Computed values

CrSSe (No. 12) was studied in DFT-r2SCAN, where its net spin moment equals 0.00 Bohr magnetons per atom. Within r2SCAN+rVV10, CsLuS2 (R-3m) is found to have a volume per atom of 27.3 Å³ per atom. ordered K0.5Na2.5NbO4 (No. 6) was studied in DFT-r2SCAN, where its volume per atom equals 16.5 Å³ per atom. AlKPt2 (No. 194) was studied in DFT-r2SCAN, where its G-modulus equals 17 GPa and its modulus of elasticity equals 45 GPa. InPdY (No. 62) was studied in DFT-PBE, where its crystallographic density Dx equals 7.70 g/cc, its E_coh per atom equals 4.20 eV/atom and its DOS at EF equals 0.52 per eV per atom. MnNi4Y (No. 216) was studied in DFT-r2SCAN, where its crystallographic density Dx equals 7.70 g/cc, its energy above the convex hull of competing phases equals 15 meV/atom, its E_coh per atom equals 4.64 eV/atom and its DOS at EF equals 0.82 per eV per atom. Within DFT-r2SCAN, Cs2In3 (No. 139) is found to have a bulk modulus B of 18 GPa. AsGeLi2 (No. 166) was studied in DFT-r2SCAN, where its volume per atom equals 18.6 Å³ per atom.